Computed values

InGaZnO4 quenched into the amorphous state at 270 K ps⁻¹, O atom (bonded to 1 In and 2 Ga; 3.47 Å from the defect) at an O vacancy holding one H (charge +1; as H on metal; the missing O was bonded to 2 In and 1 Ga; nearest metals Ga at 1.9 Å, In at 2.1 Å, In at 2.5 Å, Ga at 3.5 Å and In at 3.5 Å) by r2SCAN (remark: not checked against measurements; a learned potential made the glass; without the cell's charged background, about 0.2 eV higher per unit of positive charge; with the core hole its sign may differ) → O 1s binding energy shift in the initial-state approximation, relative to the O mean in the pristine film -0.17 eV, initial-state O 1s core-level shift (CLS) from the same atom's binding energy in the pristine structure 0.06 eV